Computed values

Ba2MnTeO6 (P4/mmm) by MACE-MPA-0 (machine-learned potential) => shear modulus (Hill average) 61.04 GPa, Young's modulus (Hill average) 151.6 GPa, elastic constant C11 218.1 GPa, elastic constant C12 68.32 GPa, elastic constant C13 60.11 GPa, elastic constant C33 113.9 GPa
Ga3AlAs4 (Cm) by PBEsol => mean electron effective mass 0.05 m_e
LiInGeSe4 (I-4) by PET-OMat-S (machine-learned potential) => elastic constant C44 20.77 GPa, Poisson's ratio (Hill average) 0.237, longitudinal speed of sound in a polycrystal 2.933 km/s, transverse speed of sound in a polycrystal 1.723 km/s, elastic Debye temperature 189.5 K
orthorhombic MnCoNi<sub>2</sub> (Pmmm, no. 47) by MACE-MPA-0 (machine-learned potential) => bulk modulus 168 GPa
monoclinic Zn<sub>2</sub>Si<sub>2</sub>P<sub>3</sub>Sb (C2, no. 5), on the lattice of Zn2Si2As3Sb by PBEsol => mean distance to the nearest neighbour 2.392 Å, mean distance from the P site to its 4 nearest neighbours 2.404 Å
ReFeGe (P63/mmc) by r²SCAN => net magnetic moment 1.00 μB/atom
rhombohedral In<sub>3</sub>GaTeSe<sub>3</sub> (R3m, no. 160), -2.4% uniaxial strain along [11-20], other dimensions held by PET-OMat-S+D3(BJ) (machine-learned potential) => energy relative to the unstrained cell 3.430 meV/atom, uniaxial stress, positive in tension -1.603 GPa
orthorhombic TiCu<sub>3</sub>Al<sub>8</sub> (C222, no. 21) by PET-MAD-S 1.6 (machine-learned potential) (remark: without LO-TO splitting) => highest zone-center phonon frequency 427 cm-1
monoclinic Ni<sub>3</sub>Ag<sub>2</sub>In (C2, no. 5) by optPBE-vdW => formation energy 0.12 eV/atom
tetragonal KNaMnH<sub>6</sub> (P4<sub>2</sub>/mmc, no. 131) by LDA => calculated band gap 1.30 eV
rhombohedral NiCO<sub>3</sub> (R-3c, no. 167), +2% uniaxial strain along [1-100] by r²SCAN (remark: not the ground state) => mean transverse strain -0.603 %
In3GaAs3Sb (Amm2) by PBEsol => shear modulus (Hill average) 26.73 GPa, Young's modulus (Hill average) 68.90 GPa, Poisson's ratio (Hill average) 0.289, Vickers hardness (empirical estimate) 4.037 GPa, longitudinal speed of sound in a polycrystal 4.015 km/s, transverse speed of sound in a polycrystal 2.188 km/s